According to DFT-HSE06, C<sub>12</sub>H<sub>12</sub>HoNaO<sub>12</sub> (001) (C222<sub>1</sub>, orthorhombic) (terminated by 2 H (out of CH<sub>2</sub>) over O, O, O, C (out of CH<sub>2</sub>) and H, from the bulk band edges) (remark: 4f levels left out) has an ionisation energy of 6.77 eV.

At the DFT-r2SCAN level, BaCF (111) (C2/m, monoclinic) (terminated by F over Ba, from the bulk band edges) shows an ionisation energy of 4.92 eV.

According to DFT-HSE06, the (20-1) surface of Y2SnSe4 (C2/m) (ending in Se over Y, from the bulk band edges) has an ionisation energy of 4.83 eV.

According to DFT-HSE06, the (110) surface of GaTaF6 (Fm-3m) (ending in 2 F over GaTaF2, from the bulk band edges) has an ionisation energy of 8.48 eV.

According to DFT-HSE06, LuOBr (001) (P4/nmm, tetragonal) (terminated by Br over Lu, from the bulk band edges) has an ionisation energy of 7.87 eV.

According to r2SCAN+U, huntite-type TbFe3B4O12(11-23) (terminated by O over 3 O, from the bulk band edges) (remark: 4f levels left out) has an ionisation energy of 7.16 eV.

According to DFT-r2SCAN, Fe<sub>3</sub>LaBa<sub>2</sub>O<sub>9</sub> (10-11) (P-3m1, trigonal) (terminated by FeO<sub>2</sub> over LaO, FeO<sub>2</sub> and BaO, from the bulk band edges) has an ionisation energy of 4.83 eV.

According to DFT-HSE06, MoDyO<sub>4</sub>Cl (100) (C2/m, monoclinic) (terminated by O over Cl and Mo, from the bulk band edges) (remark: 4f levels left out) has an ionisation energy of 9.68 eV.

According to r2SCAN+rVV10, Al<sub>2</sub>Ba<sub>2</sub>S<sub>5</sub> (010) (C2/c, monoclinic) (terminated by S over 2 S, from the bulk band edges) has an ionisation energy of 5.97 eV.

According to DFT-HSE06, ordered GeTe<sub>0.75</sub>S<sub>0.25</sub> (10-1) (P2/c, monoclinic) (terminated by Ge<sub>4</sub>Te<sub>3</sub>S over Ge<sub>4</sub>Te<sub>3</sub>S, from the bulk band edges) has an ionisation energy of 4.27 eV.

At the r2SCAN+U level, Sc<sub>2</sub>Ni<sub>2</sub>O<sub>7</sub> (110) (Fd-3m, cubic) (terminated by a half-occupied layer of O over a half-occupied layer of NiSc, a half-occupied layer of O and NiScO<sub>3</sub>, from the bulk band edges) shows an ionisation energy of 6.80 eV.

At the r2SCAN+rVV10 level, orthorhombic HgO (010) (terminated by HgO over HgO, from the bulk band edges) shows an ionisation energy of 5.78 eV.

According to DFT-r2SCAN, the (110) surface of La3BiO7 (Cmcm) (ending in half a plane of O over 3 O, from the bulk band edges) has an ionisation energy of 5.82 eV.

According to DFT-r2SCAN, WPdSrO<sub>6</sub> (11-22) (P312, trigonal) (terminated by O over 2 O, from the bulk band edges) has an ionisation energy of 6.85 eV.

At the DFT-r2SCAN level, ThOTe (001) (P4/nmm, tetragonal) (terminated by Te over Th, from the bulk band edges) shows an ionisation energy of 5.80 eV.

According to DFT-HSE06, the (010) surface of Al(OH)2Br·2H2O (C2/c) (ending in 2 H over 2 O, from the bulk band edges) has an ionisation energy of 7.46 eV.

At the DFT-HSE06 level, ZnCu<sub>2</sub>SiS<sub>4</sub> (110) (Pmn2<sub>1</sub>, orthorhombic) (terminated by ZnS over CuS, from the bulk band edges) shows an ionisation energy of 5.63 eV.

According to DFT-r2SCAN, the (010) surface of Y2ScCrS6 (P21/c) (ending in S over S and Y, from the bulk band edges) has an ionisation energy of 6.12 eV.

At the r2SCAN+rVV10 level, C<sub>10</sub>H<sub>8</sub>CoN<sub>8</sub>O<sub>2</sub> (100) (P-1, triclinic) (terminated by N over N and 2 C, from the bulk band edges) shows an ionisation energy of 6.23 eV.

According to DFT-HSE06, apatite-type Ba<sub>10</sub>P<sub>6</sub>O<sub>24</sub>S (0001) (terminated by Ba over 3 O, from the bulk band edges) has an ionisation energy of 4.28 eV.

At the r2SCAN+rVV10 level, the (110) surface of CaSb2F8 (C2/m) (ending in F over F and Sb, from the bulk band edges) shows an ionisation energy of 6.49 eV.

At the r2SCAN+rVV10 level, the (10-2) surface plane of baylissite (K<sub>2</sub>Mg(CO<sub>3</sub>)<sub>2</sub>·4H<sub>2</sub>O) (terminated by H over K, from the bulk band edges) shows an ionisation energy of 5.32 eV.

At the DFT-r2SCAN level, Rb<sub>3</sub>PO<sub>4</sub> (100) (Pnma, orthorhombic) (terminated by O over 2 Rb, from the bulk band edges) shows an ionisation energy of 5.09 eV.

At the DFT-HSE06 level, the (100) surface of BaCa2(CO3)2F2 (Cmcm) (ending in BaF2 over CaO, from the bulk band edges) shows an ionisation energy of 6.42 eV.